Simulation summary

Formula & Space group & System & Method & Band gap by G0W0 from r2SCAN [eV] & Least direct gap within one spin by G0W0 from r2SCAN [eV] & Splitting of the conduction edge between the spins by G0W0 from r2SCAN [eV] & Splitting of the valence edge between the spins by G0W0 from r2SCAN [eV] \\
\hline
VTiLa2O6 & P21/c & start: r²SCAN & G0W0@r²SCAN & 1.17 & 1.25 & 0.00 & 0.00 \\